compound, space group, system, theory, result
tetragonal Ba4Zn4N, I4/mmm, "neutral interstitial zinc, periodic cell with 36 atoms", DFT (PBEsol), density of states within about 0.4 eV of the Fermi energy 0.660 states/eV per atom
tetragonal Rh4Zn2SnSi, P4/mmm, -, r2SCAN+D3(BJ), density of states within about 0.4 eV of the Fermi energy 0.299 states/eV per atom
Mo2W3Al, Cm, -, DFT (PBEsol), "density of states within about 0.4 eV of the Fermi energy 0.564 states/eV per atom; G_Hill 122.0 GPa; polycrystalline Young's modulus (Hill) 316.5 GPa; maximum zone-centre vibrational frequency of the computational cell 329.0 1/cm; E_mix (ref. Mo5Al and W5Al, both C2/m) -15.13 meV atom⁻¹; Poisson's ratio (Voigt–Reuss–Hill average) 0.297"
SrMgCu10, Pmmm, "neutral Cu interstitial, 24-atom cell", r2SCAN meta-GGA, density of states within about 0.4 eV of the Fermi energy 0.323 states/eV per atom
tetragonal Zr4IrGa, I422, "neutral interstitial boron atom, periodic cell with 24 atoms", HSE06 hybrid DFT, density of states within about 0.4 eV of the Fermi energy 0.754 states/eV per atom
tetragonal Zr5Te4, I4/m, "gold at the zirconium position (12-fold site), 1-in-15 replacement", HSE06 hybrid DFT, density of states within about 0.4 eV of the Fermi energy 0.428 states/eV per atom
tetragonal LaPd2O4, I41/a, "neutral lanthanum on the palladium site, periodic cell with 28 atoms", HSE06 hybrid DFT, density of states within about 0.4 eV of the Fermi energy 0.342 states/eV per atom
cubic HfPdAgIn, F-43m, "silicon at the indium position, 1-in-8 replacement", DFT (PBEsol), density of states within about 0.4 eV of the Fermi energy 0.365 states/eV per atom